At the DFT (r2SCAN) level, MnFeAl2 in Pmmm shows a density of 5.17 g/cm³, an energy above competing phases of 29 meV/atom, a cohesive energy of 4.04 eV/atom and a states at Fermi level of 0.40 per eV per atom.